According to PET-OMat-S (machine-learned potential), the (100) surface of Hf2Mo3Si4 (P21/c) (12.5 Å film) has a surface energy of 1.90 J/m². According to r2SCAN, Si$_\text{Ga}$ in GaLa (#15) (1 out of 14) has a density of states within about 0.4 eV of the Fermi level of 0.863 states/eV per atom. According to r2SCAN, Lu substituting for Mn in AlB2-type MnB2 (P6/mmm) (1 in 8) has a density of states within about 0.4 eV of the Fermi level of 0.218 states/eV per atom, a spin polarisation near the Fermi level of -7.85 %, a net spin moment of the cell of 2.674 μB and a largest spin moment on one atom of 3.307 μB. According to r2SCAN, a neutral Te interstitial in CsTe4 (P21/c) (40-atom cell) has a largest shift of a host atom of 0.730 Å.